DFT results

We ran MACE-MPA-0 (machine-learned potential) on Ba2SrCu6Ga3 (C2/m, no. 12) and found that its mean atomic volume is 22.7 A^3/atom.
We ran GGA-PBEsol on La2ZnHgHf2As6 (Pm) and found that its mean atomic volume is 22.3 A^3/atom.